Calculated properties

According to r2SCAN with spin–orbit coupling, LaPdScTe3 (P2_1/m, monoclinic) (remark: The undoped crystal's own electrons and holes change the coefficient by 10 μV/K or more up to 10²⁰ per cm³ at 300 K, up to 10²⁰ at 600 K and up to 10²⁰ at 900 K, and the second set's often at heavier doping and lower temperature too. Those values, of which some even have their sign reversed, hang on the overlap, and on giving electrons and holes the same relaxation time. r2SCAN can close a real gap. HSE06 gives these bands no gap) has a undoped conductivity over relaxation time (best conducting, 300 K) of 12 ×10¹⁸ per Ω m s, a undoped conductivity over relaxation time (best conducting, 600 K) of 15 ×10¹⁸ per Ω m s, a undoped conductivity over relaxation time (best conducting, 900 K) of 19 ×10¹⁸ per Ω m s, a undoped conductivity over relaxation time (second, 300 K) of 9.6 ×10¹⁸ per Ω m s, a undoped conductivity over relaxation time (second, 600 K) of 11 ×10¹⁸ per Ω m s and a undoped conductivity over relaxation time (second, 900 K) of 14 ×10¹⁸ per Ω m s.
According to r²SCAN, RhRu4Ti5 (P4/mmm, tetragonal) has a superconducting temperature at other mu star (0.10) of 0.23 K and a superconducting temperature at other mu star (0.16) of 0.00 K.
At the r2SCAN+rVV10 and r2SCAN level, Ba2ZrS4 (I4/mmm) shows a mean longitudinal polar phonon of 34 meV.
At the r2SCAN+U level, platinum cobalt oxide delafossite shows a vibrational free energy (50 K) of 80 meV/atom, a vibrational free energy (100 K) of 79 meV/atom, a vibrational free energy (200 K) of 71 meV/atom, a vibrational free energy (298 K) of 57 meV/atom, a vibrational free energy (600 K) of -17 meV/atom and a vibrational free energy (1000 K) of -170 meV/atom.
At the r²SCAN level, CuO6SrTe2 (C2/c, monoclinic) (at a temperature of 600 K) shows a cubic forces at classical thermal displacements percent of harmonic of 25, a four phonon percent of heat carrying phonons scattering of 18 and a tunnelling percent of conductivity of 29.
According to HSE06 with spin–orbit coupling, holes in AgPdO2 (P2/m) has a Seebeck coefficient at 300 K (doping 1e+18 per cm³) of 614 μV/K, a Seebeck coefficient at 300 K (doping 1e+19 per cm³) of 417 μV/K, a Seebeck coefficient at 300 K (doping 1e+20 per cm³) of 229 μV/K and a Seebeck coefficient at 300 K (doping 1e+21 per cm³) of 77 μV/K.
At the HSE06 with spin–orbit coupling level, electrons in La4N2SeTe2 (C2/m, monoclinic) shows a highest power factor over relaxation time (300 K) of 11 ×10¹⁰ W/(m K² s), a highest power factor over relaxation time (600 K) of 21 ×10¹⁰ W/(m K² s) and a highest power factor over relaxation time (900 K) of 27 ×10¹⁰ W/(m K² s).
At the r2SCAN+U level, MnZrF6 (R-3) shows a rms displacement along one axis at 0 K (Mn) of 0.045 Å, a rms displacement along one axis at 0 K (Zr) of 0.038 Å and a rms displacement along one axis at 0 K (F) of 0.075 Å.
According to r²SCAN, GeMgSr (P4/nmm, tetragonal) (at a temperature of 600 K) has a lattice thermal conductivity of 2.2 W/(m K), an isotopically pure lattice thermal conductivity of 2.2 W/(m K), a lattice thermal conductivity in 100 nm grains of 1.9 W/(m K), a lattice thermal diffusivity of 1.4 mm²/s, an isochoric heat capacity of 1.56 MJ/(m³ K) and a heat capacity weighted anharmonic linewidth percent of frequency of 2.9.
According to r²SCAN, sodium monophosphide (P2_12_12_1, orthorhombic) has a mean longitudinal polar phonon of 20 meV.
At the r²SCAN level, keatite (silicon(IV) oxide) (remark: signs depend on the cell's orientation) shows a Pockels coefficient (r41) of 0.15 pm/V.
According to HSE06 with spin–orbit coupling, electrons in BaN4Ta2 (Cc, monoclinic) has a Seebeck coefficient at 900 K (doping 1e+18 per cm³) of -779 μV/K, a Seebeck coefficient at 900 K (doping 1e+19 per cm³) of -581 μV/K, a Seebeck coefficient at 900 K (doping 1e+20 per cm³) of -383 μV/K and a Seebeck coefficient at 900 K (doping 1e+21 per cm³) of -189 μV/K.
Experiment gives ZnGa2O4 (spinel, Fd-3m) a thermal conductivity of 22.13 W/(m K) (single crystal, 298 K) and a thermal conductivity of 22.1 W/(m K) (single crystal, 298 K). At the r²SCAN level, zinc gallium oxide (Imma, orthorhombic) (at a temperature of 300 K) shows a lattice thermal conductivity (a) of 20 W/(m K), a lattice thermal conductivity (b) of 21 W/(m K) and a lattice thermal conductivity (c) of 19 W/(m K).
At the r²SCAN level, SrCaZnP2 (Cmc21) (at 600 K) shows a median free path (heat carriers) of 8.8 nm, a median speed (heat carriers) of 2.3 km/s and a median lifetime (heat carriers) of 3.5 ps.
According to r²SCAN, lanthanum(III) tungstate (C2/c, monoclinic) (at a temperature of 600 K) has a cubic forces at classical thermal displacements percent of harmonic of 20, a four phonon percent of heat carrying phonons scattering of 20 and a tunnelling percent of conductivity of 44.
According to r²SCAN, Lu2WO6 (P2/c) (at 300 K) has a frequency below which heat is carried in 100 nm grains (50%) of 65 cm-1 and a frequency below which heat is carried in 100 nm grains (90%) of 166 cm-1.